DFT results

scheelite scandium vanadate, vanadium-on-Sc antisite defect by r²SCAN with HSE06 band edges → E_CBM - E(0/-1) 0.57 eV
Sc2WO6 (P42/mnm), interstitial W by hybrid DFT (HSE06) (remark: further charges may be stable) → E_CBM - E(+1/0) 0.68 eV
Rb₄ThMo₄O₁₆ (C2/c), O vacancy, site 8f at 0.18 0.29 0.08 by r²SCAN with HSE06 band edges (remark: further charges may be stable) → E_CBM - E(+1/0) 1.13 eV
lithium tetrafluoroaurate (LiAuF₄) (C2/c), F vacancy, site 8f at 0.13 0.34 0.18 by hybrid DFT (HSE06) → E_CBM - E(0/-1) 0.31 eV